DFT results

When Mn2FeNi3 in Pmmm is calculated with RPBE, the DOS within ~0.2 eV of EF is 0.767 states/eV per atom, the degree of spin polarisation around EF is -38.67 % and the largest single-site spin moment (m_max) is 3.302 Bohr magnetons. When O3-sodium chromium oxide in R-3m is calculated with LDA, the net spin moment is 0.8 Bohr magnetons per atom. When SiGe in R3m (+1% biaxial strain in (0001), no Poisson relaxation) is calculated with PBEsol, the ⟨dNN⟩ is 2.396 Å, the shortest Si–X distance (X in the first shell) is 2.384 Å and the longest Si bond length in the first coordination shell is 2.418 Å. When ZrTi2O6 in C2 is calculated with MACE-MPA-0 (machine-learned potential), the cell volume per atom is 21 Å^3/atom.